Compound & Case & Functional & Remark & Activation energy E$_a$ measured from the adsorbed state [eV] & TS energy relative to isolated reactants [eV] & Reverse activation energy relative to the adsorbed products [eV] & Overall barrier for reaction and desorption, taken as the largest uphill energy difference from any earlier to any later state [eV] \\
\hline
(101) surface of α-cristobalite SiO$_2$ with 4.9 Q³ silanols per nm² & reaction Mg-O-H* + Ti(OMe)4 → Mg-O-Ti(OMe)3* + MeOH (next cycle's ligand exchange; following O-H* + MgCp2 → O-Mg(C5H5)* + CpH and then O-Mg(C5H5)* + H2O → O-Mg(OH)* + CpH; the grafted Mg is bonded to two O and one OH of the surface), A$_{cell}$ = 1.63 nm² & HSE06-D3(BJ)//r2SCAN+rVV10 & r2SCAN+rVV10 missed its lab check on barriers; the starting surface has a lower form & 0.83 & -1.23 & 0.47 & 1.14 \\